α-cristobalite SiO2(101) surface with 4.9 NH2/nm², band of the antisymmetric N-H stretch of weakly hydrogen-bonded NH2 bonded to Si (2 modes per cell) at the reacting site after the step N-H* + HfCl4 → N-HfCl3* + HCl, 1.6 nm² cell / r²SCAN+rVV10 (remark: not checked against measurements; one of several forms of this termination; the product may have lower forms) / IR intensity per cell with the field normal to the surface: 9.0 km/mol